Simulation summary

[r²SCAN] low-density non-crystalline InGaZnO4 (mass density 5.24 g/cm³), O atom (bonded to 4 In; 3.53 Å from the defect) at interstitial H (charge +1; as a hydroxyl; nearest metals Zn at 2.5 Å, In at 2.7 Å, Ga at 3.2 Å, Ga at 3.4 Å and Zn at 3.5 Å) (remark: such values missed their lab check; a learned potential made the glass): NQCC C_Q for ¹⁷O = 2.12 MHz, η (EFG) = 0.76